{"formula": "LiZr2N3", "sg": "R3m", "xc": "r2SCAN", "total magnetic moment per atom [μB per atom]": 0.0}
{"formula": "Al6Cu7Rh", "sg": "R3m", "xc": "r2SCAN", "total magnetic moment per atom [μB per atom]": 0.0}
{"formula": "Sn2Sc2Mg2O9", "sg": "P3c1", "xc": "HSE06", "total magnetic moment per atom [μB per atom]": 0.0}
{"formula": "Ru2TaWO8", "sg": "Imm2", "xc": "r2SCAN", "total magnetic moment per atom [μB per atom]": 0.1}
{"formula": "Na16Ce9O25(O2)", "sg": "Cm", "xc": "r2SCAN", "total magnetic moment per atom [μB per atom]": 0.0}
{"formula": "Ba5Ge3O", "sg": "P4/ncc", "xc": "r2SCAN+rVV10", "remark": "the magnetic order is undecided", "total magnetic moment per atom [μB per atom]": 0.2}
{"formula": "AgPHSF", "sg": "P21/c", "xc": "r2SCAN", "total magnetic moment per atom [μB per atom]": 0.0}
{"formula": "PdKRbTeO5", "sg": "C2/m", "xc": "r2SCAN", "total magnetic moment per atom [μB per atom]": 0.0}
{"formula": "In4SrBa3O10", "sg": "P42/mmc", "xc": "r2SCAN", "total magnetic moment per atom [μB per atom]": 0.0}
{"formula": "PdLaSb", "sg": "P63/mmc", "xc": "r2SCAN+rVV10", "total magnetic moment per atom [μB per atom]": 0.0}
{"formula": "SnZn11Te8Se4", "sg": "P1", "xc": "r2SCAN+rVV10", "total magnetic moment per atom [μB per atom]": 0.0}
{"formula": "TaSi2AsP3", "sg": "Pnma", "xc": "r2SCAN", "total magnetic moment per atom [μB per atom]": 0.0}
{"formula": "Hf2CsTe3Se", "sg": "R-3m", "xc": "r2SCAN+rVV10", "total magnetic moment per atom [μB per atom]": 0.0}
{"formula": "CsYScThTe2", "sg": "P4mm", "xc": "r2SCAN", "total magnetic moment per atom [μB per atom]": 0.0}
{"formula": "La8Rb8Cs16H4OF42", "sg": "P1", "xc": "r2SCAN", "total magnetic moment per atom [μB per atom]": 0.0}
{"formula": "Ta2Te2O9", "sg": "Pbcn", "xc": "r2SCAN", "total magnetic moment per atom [μB per atom]": 0.0}